First-principles data

We ran LAK on bismuth tetroxide [P4_2/mnm] and found that its DOS within ~0.2 eV of E_F is 0.367 states/eV per atom.
We ran SCAN on Si4Ge3C [P-43m] (+3% uniaxial strain along [111], other dimensions held) and found that its DOS within ~0.2 eV of E_F is 0.047 states/eV per atom.
We ran GGA-PBEsol on Sn2Ag3Ni3 [R3m] (at 20 GPa) and found that its DOS within ~0.2 eV of E_F is 0.429 states/eV per atom.
When RuCuAl4 [P4/mmm] is calculated with GGA-PBE, the DOS within ~0.2 eV of E_F is 0.345 states/eV per atom.